DFT results

## gaseous SiCl3I, 10 Pa in 100 Pa of N2
unimolecular rate theory on r2SCAN-D4//PBE0-D3(BJ) results
remark: the same calculation in ωB97M-V missed its lab check on main-group rates
log10 of an upper bound on the total one-step unimolecular decomposition rate in s⁻¹ (100 °C): -23.4
log10 of an upper bound on the total one-step unimolecular decomposition rate in s⁻¹ (200 °C): -15.5
log10 of an upper bound on the total one-step unimolecular decomposition rate in s⁻¹ (300 °C): -10.5
log10 of an upper bound on the total one-step unimolecular decomposition rate in s⁻¹ (400 °C): -7.0
temperature at which an upper bound on the total one-step unimolecular decomposition rate reaches 0.01 s⁻¹: 645 °C